{"compound": "reaction Ru(C2H5)Cp(CO)2* → Ru(cyclo[CCHCHCHCH])(C2H5)(CO)2* + H* on Ru(10-15) precovered with 11.8 H per nm²", "system": "1.69 nm² cell", "method": "RPBE//rev-vdW-DF2", "remark": "only an estimate, as no saddle converged; the reactant is unbound in this method, so this means little", "activation barrier from the adsorbed reactant [eV]": 0.72}
{"compound": "the reaction MoCp2Cl2* → Mo(cyclo[CCHCHCHCH])CpCl2* + H* on Mo(110) precovered with 5.7 CH3 per nm²", "system": "1.75 nm² cell", "method": "RPBE//rev-vdW-DF2", "remark": "an adsorbed state may be short-lived; the reactant is unbound in this method, so this means little", "activation barrier from the adsorbed reactant [eV]": 0.28}
{"compound": "H scission step BH2OC(CH3)(CHC(CH3)(O))* → BHOC(CH3)(CHC(CH3)(O))* + H* on the (211) facet of Rh", "method": "optB88-vdW//rev-vdW-DF2", "remark": "the same calculation in rev-vdW-DF2 missed its lab check; a lower, chelated state may have been missed", "activation barrier from the adsorbed reactant [eV]": 0.24}
{"compound": "dissociation of adsorbed H2 into 2 adsorbed H on Al/Ni-terminated NiAl(110) precovered with N(CH3)2 at 4.3 per nm²", "system": "0.94 nm² cell", "method": "RPBE//rev-vdW-DF2", "remark": "the barrier may be far too high, as the path may not begin at the reactant's lowest pose", "activation barrier from the adsorbed reactant [eV]": 0.59, "reverse activation barrier from the separately adsorbed products [eV]": 1.14, "energy of the transition state less that on the clean surface, both relative to the gas [eV]": 0.22}
{"compound": "dissociation of adsorbed MoOBr2 into adsorbed MoBr2 and O on Mo/Si-terminated tetragonal MoSi2(110)", "method": "r²SCAN+rVV10//rev-vdW-DF2", "remark": "the same calculation in rev-vdW-DF2 missed its lab check", "activation barrier from the adsorbed reactant [eV]": 0.94}
{"compound": "the reaction Cu(dmap)2* → Cu(CH3N(CH2)CH2CH(CH3)O)(dmap)* + H* on Al/Cu-terminated θ-CuAl2(101)", "system": "dmap: 1-dimethylamino-2-propoxide", "method": "optB88-vdW//rev-vdW-DF2", "remark": "the same calculation in rev-vdW-DF2 missed its lab check; a bond is so stretched that an adsorbate may be little more than its pieces; it probably has a faster way to split", "activation barrier from the adsorbed reactant [eV]": 2.09}
{"compound": "the reaction HCHO* → CH2* + O* on Ir(111) precovered with 3.1 acac per nm²", "system": "1.61 nm² cell, acac: acetylacetonate", "method": "r²SCAN+rVV10//rev-vdW-DF2", "remark": "the same calculation in rev-vdW-DF2 missed its lab check on clean surfaces' barriers; the layer rearranges into a higher form than its reference, and a lower one may exist; the layer has a lower arrangement that the search missed; the barrier may be too high, as the path starts above the reactants' lowest state; the search may have missed a lower arrangement of the layer", "activation barrier from the adsorbed reactant [eV]": 1.50}
{"compound": "reaction Hdmap* → dmap* + H* on Al/Cu-terminated η2-CuAl(001) (axes b < c < a)", "system": "Hdmap: 1-dimethylamino-2-propanol, dmap: 1-dimethylamino-2-propoxide", "method": "optB88-vdW//rev-vdW-DF2", "remark": "the same calculation in rev-vdW-DF2 missed its lab check", "activation barrier from the adsorbed reactant [eV]": 0.22, "energy of the transition state relative to the gas-phase reactant [eV]": -1.38}